DFT results

Calculations on PbSi4C5 in R3m ((0001) in-plane biaxial strain of +2.4%) with PBE+D3 yield a mean electron effective mass of 0.30 electron masses.

With DFT-PBEsol, we obtain for GeSiN2O in Cc (+2% uniaxial strain along [010]) a mean electron effective mass of 0.42 electron masses.

With DFT-PBEsol, we obtain for In4ZnCdO8 in F-43m a mean electron effective mass of 0.16 electron masses.

Calculations on Ga4TeSe2S in Cm ((001) in-plane biaxial strain of -1.2%) with rev-vdW-DF2 yield a mean electron effective mass of 0.17 electron masses.

Calculations on KLaZr2O6 in Amm2 with DFT-PBEsol (remark: doubtful) yield a mean electron effective mass of 0.70 electron masses.

Calculations on LaLuAl2O6 in P-3m1 (+0.75% biaxial strain in the (11-20) plane) with DFT (r2SCAN) yield a mean electron effective mass of 0.40 electron masses.

Calculations on Pb3TeO6 in Cmcm (lattice parameters set to Pb3SeO6 values) with rev-vdW-DF2 yield a mean electron effective mass of 0.54 electron masses.

With DFT (r2SCAN), we obtain for Ti2Hf2S7Se in Cm (remark: doubtful) a mean electron effective mass of 0.53 electron masses.